Simulation summary

[DFT (LDA)] (11-20) MgSnN2 surface (R3m, no. 160), 8.4 Å slab: specific surface energy = 1.6 J/m^2
[DFT (PBE)] (010) orthorhombic WP2 surface, 11.1 Å slab (remark: doubtful: it includes the strain energy of another functional's geometry): specific surface energy = 1.4 J/m^2
[DFT (r2SCAN)] (010) CdHgZnTe3 surface (Imm2, no. 44), 4.5 Å slab: specific surface energy = 0.2 J/m^2
[DFT (PBEsol)] (100) InAlO3 surface (C2/m, no. 12), 12.6 Å slab: specific surface energy = 0.5 J/m^2
[MACE-MPA-0 (machine-learned potential)] Fe2Co3 (I4/mmm), (001) surface, 14.2 Å film: specific surface energy = 2.5 J/m^2
[DFT (PBEsol)] (010) HfTa3 surface (Cmmm, no. 65), 7.1 Å slab: specific surface energy = 2.3 J/m^2
[SevenNet-l3i5 (machine-learned potential)] ZrTa (Cmmm), (010) surface, 11.9 Å film: specific surface energy = 1.1 J/m^2
[PBE+D4] (100) LiAg3 surface (I4/mmm, no. 139), 3.9 Å slab (remark: doubtful: it includes the strain energy of another functional's geometry): specific surface energy = 1.2 J/m^2
[DFT (PBEsol)] (010) TiSi surface (Cmmm, no. 65), 10.3 Å slab: specific surface energy = 1.4 J/m^2
[PET-OMat-S (machine-learned potential)] (001) Ti2NbN3 surface (I4/mmm, no. 139), 12.8 Å slab: specific surface energy = 1.2 J/m^2
[DFT (PBE)] Ga5As4Sb (Imm2), (100) surface, 8.2 Å film (remark: doubtful: it includes the strain energy of another functional's geometry): specific surface energy = 0.5 J/m^2
[DFT (r2SCAN)] B20 NiSi (P213), (001) surface, 8.9 Å film: specific surface energy = 0.9 J/m^2
[PET-OMat-S (machine-learned potential)] (010) SrGa2In2 surface (Imm2, no. 44), 9.8 Å slab: specific surface energy = 0.4 J/m^2
[EAM (force field)] (100) D022 TaAl3 surface, 5.8 Å slab: specific surface energy = 1.1 J/m^2
[PET-MAD-S 1.6+D3(BJ) (machine-learned potential)] (100) Hg2MgSTe2 surface (Imm2, no. 44), 8.9 Å slab: specific surface energy = 0.4 J/m^2
[DFT (PBE)] (11-20) Nb2CN surface (R-3m, no. 166), 4.7 Å slab: specific surface energy = 2.7 J/m^2
[WC] WSiC2 (R3m), (11-20) surface, 9.3 Å film (remark: doubtful: it includes the strain energy of another functional's geometry): specific surface energy = 2.3 J/m^2
[r²SCAN+rVV10] (100) Pt2InAs surface (Pmn21, no. 31), 3.7 Å slab (remark: doubtful: it includes the strain energy of another functional's geometry): specific surface energy = 1.0 J/m^2
[DFT (PBEsol)] NiSi2 (Fm-3m), (111) surface, 15.6 Å film: specific surface energy = 1.2 J/m^2
[DFT (LDA)] (100) Al5PAs4 surface (I-4m2, no. 119), 6.0 Å slab (remark: doubtful: it includes the strain energy of another functional's geometry): specific surface energy = 1.0 J/m^2
[DFT (PBE)] Pt2B (P63/mmc), (10-10) surface, 7.6 Å film (remark: doubtful: the cells may differ in a second way, such as a distortion that only some of them made, so their differences needn't come from the stated change): specific surface energy = 1.1 J/m^2
[DFT (PBEsol)] MgZnSe2 (P3m1), (11-20) surface, 8.2 Å film: specific surface energy = 0.4 J/m^2
[DFT (PBE)] HfTiN2 (P4/mmm), (110) surface, 8.8 Å film: specific surface energy = 1.4 J/m^2
[WC] (11-20) delta-WN surface (P-6m2, no. 187), 5.7 Å slab (remark: doubtful: it includes the strain energy of another functional's geometry): specific surface energy = 2.2 J/m^2